Task: estimate the DFT-HSE06 result for a disordered solid solution of AgAl(S$_{1-x}$Se$_{x}$)$_{2}$ (x = 0.375) [I-42d, no. 122].
Answer: computed band gap 2.72 eV

Task: estimate the r²SCAN+rVV10 result for Ga2AlTe3 [C2/m].
Answer: computed band gap 1.56 eV

Task: estimate the DFT-r2SCAN result for Nb$_{2}$Cr$_{2}$C$_{3}$ (niobium chromium carbide) [C2/m, no. 12].
Answer: computed band gap 0.00 eV

Q: What does DFT-HSE06 give for a random alloy of Al0.5Ga0.5N [P63mc]?
A: The computed band gap is 4.29 eV.

Q: What does DFT-HSE06 give for a disordered solid solution of Ni$_{x}$Ca$_{1-x}$Nb$_{2}$O$_{6}$ (x = 0.083) [Pbcn, no. 60]?
A: The computed band gap is 5.02 eV.

Q: What does DFT-HSE06 give for a disordered solid solution of Lu$_{x}$Bi$_{1-x}$VO$_{4}$ (x = 0.75) [I4$_{1}$/amd, no. 141]?
A: The computed band gap is 4.07 eV.

Q: What does DFT-HSE06 give for a disordered solid solution of Hf$_{x}$Zr$_{1-x}$Se$_{2}$ (x = 0.37) [P-3m1, no. 164]?
A: The computed band gap is 1.02 eV.

Q: What does DFT-HSE06 give for a disordered solid solution of LaV$_{x}$Y$_{1-x}$O$_{3}$ (x = 0.5) [Pnma, no. 62]?
A: The computed band gap is 2.87 eV.

Q: What does DFT-HSE06 give for a disordered solid solution of LaV$_{x}$Cr$_{1-x}$O$_{3}$ (x = 0.5) [P2$_{1}$/c, no. 14]?
A: The computed band gap is 2.75 eV.

Q: What does DFT-HSE06 give for a random alloy of In0.625Ga0.375Se [R3m]?
A: The computed band gap is 1.36 eV.

Q: What does DFT-HSE06 give for a disordered solid solution of (Ga$_{x}$Ag$_{1-x}$)$_{2}$O$_{3}$ (x = 0.9585) [C2/m, no. 12]?
A: The computed band gap is 2.18 eV.

Q: What does r²SCAN+rVV10 give for 2H-tungsten disulfide?
A: The computed band gap is 1.13 eV.
In the lab, it shows a band gap of 1.35 eV (indirect, bulk).

Q: What does DFT-r2SCAN give for Ni$_{3}$(O$_{2}$)$_{4}$ [R-3, no. 148]?
A: The computed band gap is 0.00 eV.

Q: What does DFT-HSE06 give for a disordered solid solution of Y$_{2}$O$_{2.938}$Se$_{0.062}$ [Ia-3, no. 206]?
A: The computed band gap is 4.41 eV.

Task: estimate the DFT-HSE06 result for a disordered solid solution of Cd$_{x}$Pb$_{1-x}$S (x = 0.625) [P6$_{3}$/mmc, no. 194] (remark: The cell didn't keep the structure that is given, since the atoms of one kind of site moved 0.66 Å together, its atoms lie 0.49 Å (rms) from their sites and it was strained by 34%, so its values are those of a distorted form).
Answer: computed band gap 1.69 eV

Task: estimate the DFT-HSE06 result for a disordered solid solution of (Ga$_{x}$Ag$_{1-x}$)$_{2}$O$_{3}$ (x = 0.75) [C2/m, no. 12] (remark: The cell didn't keep the structure that is given, since its atoms moved up to 0.9 Å from their sites, so its values are those of a distorted form).
Answer: computed band gap 1.02 eV